Within DFT (PBEsol), Ti₂NbB₆ (titanium niobium boride) (space group P6/mmm, hexagonal) is found to have a phonon-limited resistivity at 300 K along the best direction of 5.01 μΩ cm, a ratio of the highest to the lowest resistivity by direction of 1.00, a phonon-limited resistivity at 77 K by Ziman's formula of 0.17 μΩ cm, a rise of the phonon-limited resistivity with temperature at 300 K of 0.529 % per K, a Drude lifetime of the electrons at 300 K of 25.6 fs and a plasma energy in PBEsol of 6.17 eV.
Within r2SCAN+rVV10, the (15-1) surface of Hf4Zr6Ir9AuGe2Sb8 (space group Cm) (remark: may be polar) is found to have a surface energy of 1.99 J/m².
Within r2SCAN+rVV10, the (110) Ag2 Be1 Ge1 Te4 surface (space group I-4, tetragonal) is found to have a surface energy of 0.54 J/m².
Within r2SCAN meta-GGA, KAg3Au2 (space group P6/mmm) is found to have a resistivity at 300 K of a square wire 8 nm wide in r2SCAN of 12.9 μΩ cm.